Calculated properties

compound & system & method & remark & result \\
\hline
vacuum-separated HfO$_2$ (110) slab containing 6 cation planes and constructed from the tetragonal structure (space group P42/nmc) & indices for (a, b, c) = (3.6, 3.6, 5.2) Å, 1 HF(ads) per 26 Å² on each side & r2SCAN on r2SCAN+rVV10 geometries & not checked against measurements; it may have no barrier to the lower form; the bare film was held to its symmetry; only metastable & integral adsorption energy per HF, starting from the uncovered film (negative for exothermic uptake) -2.436 eV \\
bare amorphous InGaZnO4 & C atom (in C2H5; bonded to 3 H and C) of reacted AlEt3 (split into C4H10Al (on O) and C2H5 (on Ga)), coverage 0.86 per nm² & r2SCAN+rVV10 & one small patch, and a learned potential made the glass; other products may be lower & distance from C to its nearest bonded H neighbour 1.09 Å; maximum C–H bond length 1.10 Å; C-C bond distance 1.53 Å; vertical position with respect to the top non-H surface atom prior to adsorption 1.2 Å \\
chlorine-covered 2×1 silicon (001) surface & band of the antisymmetric Si-Cl stretch of Cl bonded to Si (2 modes per cell) at the reacting site after the step SiCl2(g) + Cl* → SiCl3* (at a surface Ge atom next to Si), lateral cell size 2.4 nm² & DFT (PBEsol) & the product may have lower forms & avg. bond length (stretching bonds) 2.039 Å \\
atomic Cl adsorbed on bare α-quartz SiO2(0001), closed by siloxane bridges & coverage of 0.70 × 10¹⁴ cm⁻² & r2SCAN+rVV10 & - & min. nonbonded d(Cl···O), Cl in adsorbate, O in surface 2.61 Å \\
dissociation of adsorbed SiHCl$_3$ into adsorbed SiHCl$_2$ and Cl on Cu(111) & - & rev-vdW-DF2 & - & length of the breaking Si-Cl bond in the transition state 2.14 Å; imaginary frequency of the transition state (magnitude, rigid slab) 157 cm-1; net Bader charge of the adsorbate at the transition state -0.26 e; change in forward activation energy on including zero-point energy -0.03 eV \\
elementary step HCN* → CH* + N* at the Al/Co-terminated (110) surface of CoAl & - & RPBE//rev-vdW-DF2 & not checked against measurements & reaction energy with each species adsorbed separately 0.13 eV \\
isolated slab with 6 metal-atom layers built from bulk ferroelectric Pca21 ZrO$_2$ in the (001) orientation & bulk polarization along c, 1×2 supercell, OH⁻ on the positive termination and H⁺ on the negative one, each at a coverage of 1 per 53 Å² cell & HSE06 on r2SCAN+rVV10 geometries & not checked against measurements; includes the effect of the field from its faces' net charge & surface excess energy per unit area relative to the parent crystal and gaseous H$_2$O at 0 K, averaged over both sides 1.335 J/m^2; ΔE vs. bulk m-phase (P21/c) and free H$_2$O at 0 K 433.5 meV per cation \\
alpha-alumina & substitutional Y on the Al site (Y$_{Al}$), total magnetic moment 1 μB for q = +1 and 0 μB for q = 0 & DFT (r2SCAN) & one charge would lose its carrier to a band; depends on the cell's size; such energies were too low in their lab check & photon energy of vertical emission on electron capture at charge +1, if radiative 6.72 eV; vertical hole photoionization energy of the defect in charge state +1 0.43 eV \\